Compound; Case; Functional; Remark; Result
substitutional N at the O site in a-InGaZnO with In:Ga:Zn = 1:1:4; O site with Ga–O = 1.82 Å and Zn–O = 1.89, 1.92 Å before defect formation; r2SCAN meta-GGA; "a learned potential made the glass; not checked against measurements, and a related check on crystals missed; a single hole may be bound too weakly; one site in one model; in a larger cell the conduction band may take its electrons; the holes would rather be in the valence band"; effective U parameter (correlation energy) 1.96 eV
O interstitial in 2:3:1 (In:Ga:Zn) amorphous In-Ga-Zn oxide; at a site where it rests at charge 0 as a peroxide ion, with O bonded to Ga at 2.11 Å, In at 2.20 Å, In at 2.54 Å, and O bonded to Ga at 2.16 Å, In at 2.17 Å, In at 2.48 Å; HSE06 (relaxed in HSE06); "a learned potential made the glass; not checked against measurements, and a related check on crystals missed; one site in one model; includes a lasting rearrangement of the glass; a lower form of another sort isn't counted"; effective U parameter (correlation energy) -0.96 eV
unsaturated bond on a Ga atom bonded to three N atoms, close to the interface of SiO₂ on the polar faces of GaN; 0.7 Å into the GaN from its (0001) gallium-face interface with SiO₂ (interface 1); HISS; "one site in one model; the same calculation in HSE06 failed its lab check on Si and SiC"; spacing of the (q/q−1) and (q+1/q) charge transition levels, U_eff = ε(q/q−1) − ε(q+1/q), at q = 0 0.93 eV
substitutional N at the O site in low-density amorphous InGaZnO₄ (ρ = 5.53 g/cm³); parent site O, CN = 4: Ga (1.90 Å), In (2.25, 2.25, 2.32 Å); HSE06 (relaxed in HSE06); "a learned potential made the glass; not checked against measurements, and a related check on crystals missed; one site in one model"; effective U parameter (correlation energy) -0.25 eV
self-trapped holes (peroxide, charge state +2) in amorphous In-Zn-O (In:Zn = 1:1); in the few-Å vicinity of a VBM O atom, initially threefold coordinated (Zn 1.90 Å, Zn 1.92 Å, In 2.13 Å); HISS; "a learned potential made the glass; not checked against measurements, and a related check on crystals missed; a single hole may be bound too weakly; one site in one model; includes a lasting rearrangement of the glass"; effective U parameter (correlation energy) -1.13 eV
SiO₂ on (001)-oriented Si; Si dangling bond (backed by three Si, a model of the Pb1 centre) near the interface, 0.7 angstroms inside the silicon from interface 2; HSE06 hybrid DFT; "one site in one model; this method failed its lab check"; spacing of the (q/q−1) and (q+1/q) charge transition levels, U_eff = ε(q/q−1) − ε(q+1/q), at q = 0 1.09 eV
interstitial O₂ in amorphous InGaZnO_x (In:Ga:Zn = 4:1:1); averaged over void-adjacent sites; DD-PBE0; "a learned potential made the glass; not checked against measurements, and a related check on crystals missed"; effective U parameter (correlation energy) 0.22 eV
interstitial H near the SiO₂/4H-SiC interfaces on both polar faces; 2.4 Å into the 4H-SiC from interface 2, the C face, (000-1), of 4H-SiC against SiO2, bonded to 1 C + 1 Si at charge +1, bonded to 1 C at charge -1; TASK; "one site in one model; the same calculation in HSE06 missed its lab check"; spacing of the (q/q−1) and (q+1/q) charge transition levels, U_eff = ε(q/q−1) − ε(q+1/q), at q = 0 2.00 eV
O interstitial in 2:1:3 (In:Ga:Zn) amorphous In-Ga-Zn oxide; at a site where it rests at charge 0 as a peroxide ion, with O bonded to Zn at 1.90 Å, Zn at 2.05 Å, and O bonded to Zn at 2.08 Å, Zn at 2.12 Å, In at 2.14 Å; DD-PBE0; "a learned potential made the glass; not checked against measurements, and a related check on crystals missed; a single hole may be bound too weakly; one site in one model"; effective U parameter (correlation energy) -0.31 eV
O interstitial in 1:3:2 (In:Ga:Zn) amorphous In-Ga-Zn oxide; at a site where it rests at charge 0 as a peroxide ion, with O bonded to Zn at 1.98 Å, Zn at 2.07 Å, and O bonded to Ga at 1.85 Å, Ga at 2.13 Å; HSE06 (relaxed in HSE06); "a learned potential made the glass; not checked against measurements, and a related check on crystals missed; one site in one model; includes a lasting rearrangement of the glass"; effective U parameter (correlation energy) -0.40 eV
O vacancy in the vicinity of the a-Al₂O₃/a-HfO₂ interface; layer: amorphous HfO₂, distance from interface 2: 5.2 Å, bonded atoms: 4 Hf; HISS; "one site in one model; the same calculation in HSE06 missed its lab check"; "spacing of the (q/q−1) and (q+1/q) charge transition levels, U_eff = ε(q/q−1) − ε(q+1/q), at q = 0 1.13 eV; spacing of the (q/q−1) and (q+1/q) charge transition levels, U_eff = ε(q/q−1) − ε(q+1/q), at q = -1 0.34 eV"
Ga vacancy near the interface of Al2O3 on GaN(0001); 3.4 Å into GaN from interface 1, Ga-face GaN (0001) / Al₂O₃, 4-fold N coordination; r2SCAN meta-GGA; "one site in one model; not converged with the cell's size; the same calculation in HSE06 missed its lab check"; spacing of the (q/q−1) and (q+1/q) charge transition levels, U_eff = ε(q/q−1) − ε(q+1/q), at q = -2 -0.16 eV